At the LAK ΔSCF on r2SCAN geometries level, a Zn atom (neighbours O at 1.87, 2.00 and 2.12 Å; H at 1.64 Å; nearest metal Ga at 2.95 Å; 1.64 Å from the defect) at interstitial H (charge -1; as H on metal; nearest metals Zn at 1.6 Å, In at 2.1 Å, Ga at 2.3 Å, Ga at 2.9 Å and Ga at 3.0 Å) in melt-quenched amorphous InGaZnO₄ (quench rate 270 K/ps) (remark: not checked against measurements; a learned potential made the glass; usually not the lowest form at this charge; without the cell's charged background, about 0.2 eV higher per unit of positive charge) shows a Zn 2p BE shift vs. mean Zn BE of the defect-free film of 0.01 eV.